Relaxed structures from a DFT study of Pd on Ge's site in Ge (Fd-3m)

They can include metastable forms and reference structures, such as a clean host or a free molecule. Learned potentials proposed many of the starting structures, and made any amorphous part.

A periodic cell (Ge215Pd, charge -2), relaxed in HSE06:
216
Lattice="-16.9712 0.0001 0 -0.0001 16.9732 0 0 0 -16.9735" pbc="T T T"
Ge -2.152 9.163 -16.489
Ge -16.233 12.054 -16.488
Ge -16.266 0.706 -16.265
Ge -10.592 0.722 -16.262
Ge -4.95 0.71 -16.263
Ge -13.435 3.533 -16.263
Ge -7.793 3.521 -16.262
Ge -2.12 3.538 -16.265
Ge -5.008 6.307 -16.257
Ge -16.254 6.364 -16.262
Ge -10.604 6.365 -16.263
Ge -13.434 9.184 -16.262
Ge -7.777 9.196 -16.265
Ge -10.608 12.021 -16.265
Ge -4.951 12.033 -16.262
Ge -13.377 14.91 -16.257
Ge -7.781 14.852 -16.263
Ge -2.132 14.853 -16.262
Ge -0.76 7.819 -14.946
Ge -3.496 10.555 -14.946
Ge -14.89 10.662 -14.946
Ge -0.654 13.397 -14.946
Ge -12.023 2.12 -14.847
Ge -6.362 2.123 -14.847
Ge -0.707 2.122 -14.846
Ge -14.856 4.944 -14.846
Ge -3.539 4.947 -14.847
Ge -9.191 4.953 -14.847
Ge -12.014 7.786 -14.846
Ge -6.368 7.776 -14.847
Ge -9.193 10.608 -14.846
Ge -12.018 13.441 -14.847
Ge -6.371 13.431 -14.846
Ge -14.846 16.27 -14.847
Ge -9.194 16.264 -14.847
Ge -3.53 16.273 -14.846
Ge -2.107 6.383 -13.467
Ge -16.284 9.214 -13.524
Ge -4.932 9.209 -13.467
Ge -13.453 12.008 -13.467
Ge -2.102 12.003 -13.524
Ge -16.279 14.834 -13.467
Ge -13.439 0.71 -13.428
Ge -7.775 0.704 -13.435
Ge -2.121 0.712 -13.425
Ge -16.264 3.532 -13.425
Ge -10.611 3.54 -13.435
Ge -4.946 3.534 -13.428
Ge -13.44 6.369 -13.441
Ge -7.781 6.369 -13.428
Ge -10.603 9.194 -13.425
Ge -7.783 12.023 -13.425
Ge -10.605 14.848 -13.428
Ge -4.946 14.848 -13.441
Ge -14.877 7.806 -12.068
Ge -0.707 10.608 -12.064
Ge -3.509 13.411 -12.068
Ge -14.852 2.118 -12.008
Ge -9.193 2.122 -12.025
Ge -3.534 2.125 -12.008
Ge -12.027 4.956 -12.021
Ge -6.36 4.955 -12.018
Ge -0.714 4.961 -12.03
Ge -9.189 7.782 -12.008
Ge -3.53 7.785 -12.044
Ge -12.032 10.616 -12.03
Ge -6.354 10.601 -12.03
Ge -14.856 13.432 -12.044
Ge -9.196 13.435 -12.008
Ge -12.026 16.262 -12.018
Ge -6.359 16.261 -12.021
Ge -0.7 16.256 -12.03
Ge -16.267 0.696 -10.601
Ge -10.608 0.707 -10.609
Ge -4.947 0.701 -10.603
Ge -13.438 3.542 -10.603
Ge -7.778 3.537 -10.609
Ge -2.119 3.547 -10.601
Ge -16.268 6.385 -10.625
Ge -10.613 6.368 -10.603
Ge -4.939 6.376 -10.613
Ge -13.455 9.198 -10.625
Ge -7.767 9.197 -10.601
Ge -2.114 9.201 -10.626
Ge -16.271 12.016 -10.626
Ge -10.618 12.02 -10.601
Ge -4.93 12.019 -10.625
Ge -13.447 14.841 -10.613
Ge -7.772 14.849 -10.603
Ge -2.117 14.832 -10.625
Ge -12.022 2.122 -9.193
Ge -6.363 2.122 -9.193
Ge -0.707 2.122 -9.193
Ge -14.856 4.968 -9.201
Ge -9.193 4.952 -9.193
Ge -3.529 4.968 -9.186
Ge -12.039 7.786 -9.201
Ge -6.347 7.786 -9.185
Ge -0.707 7.792 -9.193
Ge -14.862 10.608 -9.193
Ge -9.193 10.608 -9.193
Ge -3.523 10.608 -9.193
Ge -12.039 13.431 -9.185
Ge -6.347 13.431 -9.201
Ge -0.707 13.425 -9.193
Ge -14.856 16.249 -9.185
Ge -3.529 16.249 -9.201
Ge -9.193 16.265 -9.193
Ge -13.438 0.701 -7.784
Ge -7.778 0.707 -7.778
Ge -2.119 0.696 -7.786
Ge -16.267 3.548 -7.786
Ge -10.608 3.537 -7.778
Ge -4.947 3.542 -7.784
Ge -13.447 6.376 -7.773
Ge -7.772 6.368 -7.784
Ge -2.117 6.385 -7.761
Ge -16.271 9.201 -7.761
Ge -10.618 9.197 -7.786
Ge -4.93 9.198 -7.761
Ge -13.455 12.019 -7.761
Ge -7.767 12.02 -7.786
Ge -2.114 12.016 -7.761
Ge -16.268 14.832 -7.761
Ge -10.613 14.849 -7.784
Ge -4.939 14.841 -7.773
Ge -14.852 2.125 -6.379
Ge -9.193 2.122 -6.362
Ge -3.534 2.118 -6.379
Ge -12.026 4.955 -6.369
Ge -6.359 4.956 -6.365
Ge -0.7 4.961 -6.356
Ge -9.196 7.782 -6.379
Ge -12.032 10.601 -6.356
Ge -6.354 10.616 -6.356
Ge -9.189 13.435 -6.379
Ge -12.027 16.261 -6.365
Ge -6.36 16.262 -6.369
Ge -0.714 16.256 -6.356
Ge -14.856 7.785 -6.343
Ge -3.509 7.806 -6.319
Ge -0.707 10.608 -6.323
Ge -14.877 13.411 -6.319
Ge -3.53 13.432 -6.343
Ge -16.264 0.712 -4.962
Ge -10.611 0.704 -4.952
Ge -4.946 0.71 -4.959
Ge -13.439 3.534 -4.959
Ge -7.775 3.54 -4.952
Ge -2.122 3.532 -4.962
Ge -10.605 6.369 -4.959
Ge -7.783 9.194 -4.962
Ge -10.603 12.023 -4.962
Ge -7.781 14.848 -4.959
Ge -16.279 6.383 -4.92
Ge -4.946 6.369 -4.946
Ge -13.454 9.209 -4.92
Ge -2.102 9.214 -4.863
Ge -16.284 12.003 -4.863
Ge -4.932 12.008 -4.92
Ge -13.44 14.848 -4.946
Ge -2.107 14.834 -4.92
Ge -12.023 2.124 -3.54
Ge -6.362 2.12 -3.54
Ge -0.707 2.122 -3.54
Ge -14.846 4.947 -3.54
Ge -3.53 4.944 -3.541
Ge -9.194 4.953 -3.54
Ge -12.018 7.776 -3.54
Ge -6.371 7.786 -3.541
Ge -9.193 10.608 -3.54
Ge -12.014 13.431 -3.541
Ge -6.368 13.441 -3.54
Ge -14.856 16.273 -3.541
Ge -9.191 16.264 -3.54
Ge -3.539 16.27 -3.54
Ge -0.654 7.819 -3.441
Ge -14.89 10.556 -3.441
Ge -3.496 10.662 -3.441
Ge -0.76 13.398 -3.441
Ge -13.435 0.71 -2.124
Ge -7.793 0.722 -2.125
Ge -2.12 0.706 -2.122
Ge -16.266 3.538 -2.122
Ge -10.592 3.522 -2.125
Ge -4.95 3.533 -2.124
Ge -13.377 6.307 -2.129
Ge -7.781 6.365 -2.124
Ge -2.132 6.364 -2.125
Ge -10.608 9.196 -2.122
Ge -4.951 9.184 -2.125
Ge -13.434 12.033 -2.125
Ge -7.777 12.021 -2.122
Ge -16.254 14.853 -2.125
Ge -10.604 14.852 -2.124
Ge -5.008 14.91 -2.129
Ge -16.234 9.163 -1.898
Ge -2.153 12.054 -1.898
Ge -14.852 2.122 -0.707
Ge -9.193 2.122 -0.707
Ge -3.534 2.122 -0.707
Ge -11.988 4.918 -0.702
Ge -6.397 4.917 -0.711
Ge -0.707 4.956 -0.707
Ge -14.76 7.69 -0.707
Ge -3.625 7.69 -0.707
Ge -9.193 7.781 -0.707
Ge -12.026 10.608 -0.707
Ge -6.359 10.608 -0.707
Pd -0.707 10.609 -0.707
Ge -9.193 13.435 -0.707
Ge -14.76 13.527 -0.706
Ge -3.626 13.527 -0.707
Ge -11.988 16.3 -0.711
Ge -6.398 16.3 -0.702
Ge -0.707 16.261 -0.707
